Nd2Pt2O7 (space group Fd-3m) | Boltzmann equation in r2SCAN | wave-like tunneling fraction of the lattice thermal conductivity at 300 K from the Boltzmann transport equation with r2SCAN 3.00 % | r2SCAN Boltzmann-transport lattice thermal conductivity anisotropy (highest/lowest direction) at 300 K 1.00 | r2SCAN phonon thermal conductivity κph in the direction of poorest heat conduction at 300 K 14.77 W m-1 K-1 | r2SCAN Boltzmann-equation mean phonon linewidth relative to frequency at 300 K 1.40 % | isotropic average of the lattice thermal conductivity tensor at 300 K (Boltzmann transport, r2SCAN meta-GGA) 14.77 W m-1 K-1
iron orthotantalate (FeTaO4) (space group P2/c), (11-1) slab | r²SCAN | surface energy σ 1.02 J m⁻²
Cu2BeSnS4 (space group I-4) | r²SCAN | compression modulus 82 GPa
A15 Mo3Al(321) slab (space group Pm-3n) | r²SCAN | surface energy σ 3.20 J m⁻²
Ba3Zn2Ga4 (space group P-6m2) | r2SCAN+rVV10 | calculated band gap 0.00 eV
Cu5FeO8 (space group F-43m) | Boltzmann equation in r2SCAN+U (remark: without scattering by spins) | lattice thermal conductivity anisotropy κ_max/κ_min at 300 K (r2SCAN+U, BTE) 1.00 | lattice thermal conductivity along the least conductive direction at 300 K (BTE, r2SCAN+U) 14.52 W m-1 K-1 | average κ_lat (r2SCAN+U, 300 K) 14.52 W m-1 K-1
Sc2SiTe4 (space group C2/m) | r2SCAN+rVV10 | formation energy per atom -0.90 eV per atom
SrCrF4 (space group I4/mcm) | r2SCAN+U (remark: the magnetic order is undecided) | largest atomic magnetic moment 3.07 Bohr magnetons | net magnetization 0.53 T | ferromagnetic stabilization energy relative to the lowest competing magnetic order 0.0 meV per magnetic atom
SrCa5O6(131) slab (space group C2/m) | r²SCAN | surface energy σ 0.74 J m⁻²
NbBe2 (space group P63/mmc) | r2SCAN+rVV10 | theoretical density 5.33 g/cc | energy relative to competing phases 17 meV atom⁻¹ | cohesion energy 5.06 eV per atom | electronic density of states at the Fermi level N(EF) 0.45 per eV per atom [experimental value: NbBe2 (Fd-3m): density = 5.279 g/cm³ (X-ray density)]
Nd2GaSe (space group Cmcm) | r2SCAN+rVV10 | compression modulus 73 GPa
LaAg4Ga2 (space group Cmmm), (010) surface | PBEsol | WF 3.98 eV
CaZr5O11 (space group Cmcm) | r²SCAN | average volume per atom 14.5 A^3/atom
Pd3Ge2 (space group Cmcm) | r2SCAN+rVV10 | elastic shear modulus 50 GPa | Young's modulus (Y) 136 GPa
Sn2Sb2Se5 (space group P-3m1) | r2SCAN+rVV10 | magnetic moment 0.00 μ_B/atom
IrCuAl2 (space group Fm-3m) | r²SCAN | theoretical density 9.66 g/cc | energy relative to competing phases 85 meV atom⁻¹ | cohesion energy 5.19 eV per atom | electronic density of states at the Fermi level N(EF) 0.34 per eV per atom
Zn3SeS2 (space group Cc), temperature: 300, grain: 20, mass of: Se, mass: 32.1 | Boltzmann equation in r2SCAN, with Se's mass set to 32.1 | average lattice thermal conductivity at 300 K (BTE, r2SCAN) with the atomic mass of one element changed 28.67 W m-1 K-1 | maximum directional κL at 300 K from the r2SCAN phonon Boltzmann transport equation with one element's mass modified 30.36 W m-1 K-1 | lowest directional κL at 300 K (r2SCAN, phonon BTE, mass of one element altered) 27.29 W m-1 K-1 | κL,max/κL,min at 300 K (r²SCAN, BTE, mass of one element modified) 1.11 | orientationally averaged lattice thermal conductivity κl at 300 K with monoisotopic elements and mass substitution on one species (Peierls–Boltzmann equation, r2SCAN) 31.16 W m-1 K-1 | mean relative phonon linewidth at 300 K (BTE, r2SCAN, one element's mass changed) 1.76 %
Pd7InGa2(118) slab (space group I4/mmm) | r2SCAN+rVV10 | surface energy σ 1.60 J m⁻²
Hf9Mo4B (space group P63/mmc) | r2SCAN+rVV10 | calculated band gap 0.00 eV
Ti2Ni2In (space group P42/mnm), (212) surface, no spin | r²SCAN | WF 4.19 eV
Tm3Re (space group Pnma) | r²SCAN | average volume per atom 25.2 A^3/atom
TbCuSn2 (space group P4/nmm) | Meep, on r2SCAN | photomask dense-line image contrast 92.6 % | two-pitch best-focus delta of the mask 11.0 nm
ZrNbC2 (space group R-3m), spin-orbit: if heavy | isotropic Eliashberg theory in r2SCAN | isotropic Eliashberg Tc 6.4 K
LaCo5Ge3 (space group Cmcm) | r²SCAN | theoretical density 7.95 g/cc | energy relative to competing phases 46 meV atom⁻¹ | cohesion energy 4.63 eV per atom | electronic density of states at the Fermi level N(EF) 0.37 per eV per atom